Calculated properties

Calculations on the (010) surface of CaCdZn (Ima2) (12.0 Å film) with DFT-PBE yield a density of states within about 0.2 eV of the Fermi level of 0.567 states/eV per atom. Calculations on AuSn4 (Ccce) with PBE+D3 yield a density of states within about 0.2 eV of the Fermi level of 0.402 states/eV per atom. With DFT-PBE, we obtain for a slab cut parallel to the (001) plane of lanthanum antimonide (~13 Å thick) a density of states within about 0.2 eV of the Fermi level of 0.101 states/eV per atom. With PBE+D3(BJ), we obtain for Pt3SSe5 (Cm) a density of states within about 0.2 eV of the Fermi level of 0.201 states/eV per atom. Calculations on a (010)-oriented surface of CoNiGeSi (Pmc2_1) (17.5 Å thick film) with DFT (LDA) yield a density of states within about 0.2 eV of the Fermi level of 0.362 states/eV per atom. With DFT-PBE, we obtain for tungsten chromium silicide (WCrSi4) (Cmmm) a density of states within about 0.2 eV of the Fermi level of 0.102 states/eV per atom. Calculations on a (100)-oriented surface of cobalt tungsten phosphide (CoWP) (Pnma) (8.7 Å thick film) with DFT-PBE yield a density of states within about 0.2 eV of the Fermi level of 0.815 states/eV per atom. With DFT (r2SCAN), we obtain for a slab cut parallel to the (100) plane of TaAsP (thickness: approx. 12 Å, indexing: ordered cell, substitution: Bi for outermost As) (remark: doubtful: the average over energy may be far from the value at the Fermi level itself, and can even change the other way) a density of states within about 0.2 eV of the Fermi level of 0.286 states/eV per atom. With DFT-PBE, we obtain for ordered W0.5Mo0.5 (Cmmm) a density of states within about 0.2 eV of the Fermi level of 0.535 states/eV per atom. With DFT-PBEsol, we obtain for the Cu-Zn compound Cu3Zn2 (Immm) a density of states within about 0.2 eV of the Fermi level of 0.282 states/eV per atom. Calculations on La2Bi (I4/mmm) with AM05 yield a density of states within about 0.2 eV of the Fermi level of 1.338 states/eV per atom. With PW91, we obtain for a (001)-oriented surface of sodium (Pm-3n) (10.8 Å thick film) a density of states within about 0.2 eV of the Fermi level of 0.532 states/eV per atom. Calculations on β-manganese monoboride with DFT (r2SCAN) yield a density of states within about 0.2 eV of the Fermi level of 0.212 states/eV per atom, a spin polarisation near the Fermi level of -10.42 % and a largest spin moment on one atom of 2.220 μB. With DFT (r2SCAN), we obtain for iron cobalt boride (Fe3CoB2) (Fmm2) a density of states within about 0.2 eV of the Fermi level of 0.567 states/eV per atom, a spin polarisation near the Fermi level of -43.89 % and a largest spin moment on one atom of 2.340 μB. With DFT (r2SCAN), we obtain for a (0001)-oriented surface of Cu-Ga compound Cu3Ga (P6_3/mmc) (6.4 Å thick film) a density of states within about 0.2 eV of the Fermi level of 0.409 states/eV per atom. With DFT (LDA), we obtain for hcp yttrium a density of states within about 0.2 eV of the Fermi level of 1.955 states/eV per atom.